crystal	symmetry	theory	resistivity rise at 300 K [% per K]	resistivity at 77 K [μΩ cm]	resistivity of 8nm wire along best of three axes at 300 K [μΩ cm]	current weighted mean free path at 300 K [nm]	Drude lifetime at 300 K [fs]	electronic thermal conductivity by Wiedemann Franz at 300 K [W/(m K)]
β-ZrSi	-	r2SCAN	0.40	1.3	32	19	27	55
orthorhombic Ba2PdPtIn4	#38	PBEsol+SOC	0.34	6.3	50	8.0	12	25
A15 Mo3Ge	-	r2SCAN	0.38	1.7	28	6.5	9.6	48
C49 TiSi2	-	r2SCAN	0.44	1.0	32	14	26	43